{"formula": "olivine-type Ca2SnS4", "xc": "HSE06", "ΔHf [eV atom⁻¹]": -1.53}
{"formula": "ScHf2N3", "sg": "P-3m1, trigonal", "xc": "r2SCAN", "ΔHf [eV atom⁻¹]": -2.04}
{"formula": "InAl2As3", "sg": "Cc, monoclinic", "xc": "r2SCANh", "ΔHf [eV atom⁻¹]": -0.57}
{"formula": "Ho2Cu4GaSi3", "sg": "P4mm", "xc": "r2SCAN", "ΔHf [eV atom⁻¹]": -0.59}
{"formula": "ScOs3B4", "sg": "Cmcm", "xc": "r2SCAN", "ΔHf [eV atom⁻¹]": -0.50}
{"formula": "PbHgSe", "sg": "Cmme, orthorhombic", "xc": "LDA", "ΔHf [eV atom⁻¹]": -0.29}
{"formula": "MgZn4S5", "sg": "P3m1, trigonal", "xc": "r2SCAN", "ΔHf [eV atom⁻¹]": -1.10}
{"formula": "Rb3YF6", "sg": "Fm-3m, cubic", "xc": "r2SCAN+rVV10", "ΔHf [eV atom⁻¹]": -3.53}
{"formula": "Cu23Ag17", "sg": "P1", "xc": "r2SCAN", "ΔHf [eV atom⁻¹]": 0.12}
{"formula": "YZr4N6", "sg": "C2/m, monoclinic", "xc": "r2SCAN", "ΔHf [eV atom⁻¹]": -1.80}
{"formula": "ThHg2", "sg": "P6_3/mmc, hexagonal", "xc": "optB86b-vdW", "ΔHf [eV atom⁻¹]": -0.32}
{"formula": "AsTeSe", "sg": "C2/m, monoclinic", "xc": "r2SCAN+rVV10", "ΔHf [eV atom⁻¹]": -0.01}